PBEsol predicts that A15 V$_{3}$Co (+1% uniaxial strain along [110]) has an average volume per atom of 12.1 Å³/atom.
MACE-MPA-0 (machine-learned potential) gives tetragonal Co$_{2}$Pt$_{2}$PdNi (space group P4mm, #99) an average volume per atom of 13.4 Å³/atom.
MACE-MPA-0 (machine-learned potential) predicts that monoclinic Mn$_{3}$AsCl$_{2}$Br (space group Pm, #6) has an average volume per atom of 30.1 Å³/atom.
Stillinger-Weber (force field) predicts that rhombohedral CdZn$_{6}$Se$_{7}$ (space group R3m, #160) has an average volume per atom of 23.4 Å³/atom.